At the PBEsol level, a neutral Cu interstitial defect in triclinic ordered Cd₀.₅Zn₀.₅Te (space group P1, No. 1) (32-atom cell, chemical potentials of the pure elements) (remark: doubtful) shows an energy of formation of 1.97 eV.